DFT results

Mg2ScWSO5 [P1, triclinic] / SCAN+rVV10 (remark: doubtful: it includes the strain energy of another functional's geometry) / energy of mixing from Mg2ScWO6 and Mg2ScWS6 in the R3 structure: 77.43 meV/atom